First-principles data

compound, space group, theory, remark, heat of formation [eV per atom]
CaIr2In2, "P2_1/m, no. 11", LDA, doubtful: it includes the strain energy of another functional's geometry, -0.2
In3AlAs4, "R-3m, no. 166", PET-OMat-S (machine-learned potential), -, -0.1
V2Ir3Zn, "P4/mmm, no. 123", r2SCAN, -, -0.5
TaPt2SSe5, "P3m1, no. 156", RPA@PBEsol, doubtful: it includes the strain energy of another functional's geometry, -0.5
Mn7Pd9, "I4/mmm, no. 139", PBEsol, -, -0.2
Y6In2CN, "P4/mmm, no. 123", HSE06, doubtful: it includes the strain energy of another functional's geometry, -0.9
EuCu2Al, "R-3m, no. 166", HSE06, -, -0.3
AgIn2AsS2, I-4m2, HSE06, doubtful: it includes the strain energy of another functional's geometry, -0.5
TiPt3Se6Te2, "P3m1, no. 156", rev-vdW-DF2, -, -0.5
InAl5B2N8, "P3m1, no. 156", WC, doubtful: it includes the strain energy of another functional's geometry, -1.1
K6Bi2SC4O16, "Fd-3, no. 203", MACE-MPA-0 (machine-learned potential), -, -1.7
Ca2PdPt5Al4, "Cmmm, no. 65", vdW-DF-cx, -, -1.0
RbAsS3, "Immm, no. 71", PBEsol, -, -0.5
MgCdSn2O4, Cmmm, HSE06, doubtful: it includes the strain energy of another functional's geometry, -1.1
HfSi3C2Ge2, P-4m2, PBEsol, -, 0.0
Cu2CdIn2Se5, "Cm, no. 8", SevenNet-l3i5 (machine-learned potential), -, -0.5
Cu2HgSnTe4, I-4, LDA, -, -0.1
Sr3LaAg4, "R-3m, no. 166", GAM, doubtful: it includes the strain energy of another functional's geometry, -0.1
Fe9Co2Pd, P4/mmm, optPBE-vdW, doubtful: it includes the strain energy of another functional's geometry, 0.0
HgZr2Mo, "P4/mmm, no. 123", r2SCAN, -, -0.2
CaNiSnGe2, "I4mm, no. 107", r2SCAN, doubtful: it includes the strain energy of another functional's geometry, -0.4
SbAl4PAs4, "Imm2, no. 44", r²SCAN-L, -, -0.4
Pt3AuSb8, "R-3, no. 148", vdW-DF-C09, doubtful: it includes the strain energy of another functional's geometry, -0.3
C18H10F2N2O4, "P-1, no. 2", optB86b-vdW, doubtful: it includes the strain energy of another functional's geometry, -0.3